amorphous Si3N4 with 4.3 NH2 and 4.3 NH per nm², etch step (*N)SiF3 + HF(g) + HF(g) → *NH + HF(g) + SiF4(g) (HF breaking the last Si-N back bond, with a second HF as the proton's relay; once the site has reacted with 2 HF), at the Si that starts bonded to F at 1.57, F at 1.58, F at 1.59 and N at 1.68 Å, whose 1.68 Å bond breaks, 1.16 nm² cell; r2SCAN+rVV10 (remark: not checked against measurements; a proton is already shared or passed in the adsorbed state; one patch of a glass that a learned potential made; one site of one small amorphous model; the reference surface relaxed to a lower form; the surface is metastable, as it has a lower form); E(slab with both reactants co-adsorbed) − E(slab) − ΣE(isolated molecules): -1.78 eV
a-SiO₂ with 4.1 OH/nm², etch step (*O)2Si(OH)2 + HF(g) + HF(g) → (*O)2SiF(OH) + HF(g) + H2O(g) (HF replacing OH, with a second HF as the proton's relay), at a site where one Si atom starts bonded to O at 1.60, O at 1.63, O at 1.64, O at 1.64 Å, 1.45 nm² cell; r2SCAN+rVV10 (remark: not checked against measurements; one patch of a glass that a learned potential made; one site of one small amorphous model; the surface is metastable, as it has a lower form); initial-state coadsorption energy E_coads for both molecules (negative values indicate binding): -1.33 eV; overall reaction energy, separated reactants to separated products: -0.23 eV; energy of the separated products relative to the separated reactants, at the most favourable site found: -0.31 eV; reaction energy to the adsorbed products, referenced to the separated reactants, excluding desorption: -1.13 eV; total desorption energy of both volatile products: 0.91 eV